Calculations on an O atom (bonded to 3 In and 1 Ga; 3.99 Å from the defect) at interstitial H (charge -1; as a hydroxyl; nearest metals Ga at 2.4 Å, In at 2.5 Å, In at 2.7 Å, In at 2.9 Å and In at 3.1 Å) in a-InGaZnO$_4$ with DFT (r2SCAN) (remark: such values missed their lab check; a learned potential made the glass; metals trap two of the electrons, and in HSE06 such forms are almost never as stable as charge +1; includes a lasting rearrangement of the glass) yield a quadrupole coupling C_Q of ¹⁷O of 2.59 MHz and a field-gradient asymmetry η of 0.66.